Simulation summary

An In atom (bonded to 5 O; 3.79 Å from the defect) at an O vacancy (charge +2; the missing O was bonded to 2 In, 1 Ga and 1 Zn; nearest metals In at 2.3 Å, In at 2.3 Å, Zn at 2.5 Å, Ga at 2.9 Å and Ga at 3.2 Å) in amorphous InGaZnO$_4$ (a-InGaZnO$_4$) was studied in HSE06 on r²SCAN geometries (remark: such values missed their lab check, which had only other elements; a learned potential made the glass), where its QCC C_Q for In-115 equals 288 MHz.
The etch step (*O)3Si(CH3) + HF(g) + H2O(g) → (*O)2SiF(CH3) + *OH + H2O(g) (HF breaking the Si-O back bond, with H2O as the proton's relay) on amorphous SiO2 with 4.1 Si-CH3 per nm² (at the Si that starts bonded to O at 1.62, O at 1.64, O at 1.67 and C at 1.85 Å, whose 1.62 Å bond breaks, 1.45 nm² cell) was studied in HSE06-D3(BJ)//r²SCAN+rVV10 (remark: not checked against measurements; one patch of a glass that a learned potential made; one site of one small amorphous model), where its E(slab with both reactants co-adsorbed) − E(slab) − ΣE(isolated molecules) equals -1.04 eV and its ΔE$_{rxn}$ (separated reactants → separated products, best site found) equals -2.07 eV.